1. bare Ru(0001), surface Ru atom (bonded to 9 Ru, and to N, Co and C of the adsorbate; level with the adsorbate-free surface's top heavy atom) beside intact adsorbed Co(CO)3(NO), coverage 0.99 per nm²: r2SCAN ΔSCF on r2SCAN+rVV10 geometries (remark: its lab check passed, but had no case like this; partly dissociated, with a bond stretched by over 18%) Ru 3d5/2 BE (vs. EF, one-point calibration to experiment) 279.86 eV, Ru 3d5/2 binding energy shift relative to the substrate peak -0.13 eV, initial-state term of ΔEB(Ru 3d5/2) relative to the substrate line -0.15 eV, final-state term of ΔEB(Ru 3d5/2) relative to the substrate peak 0.02 eV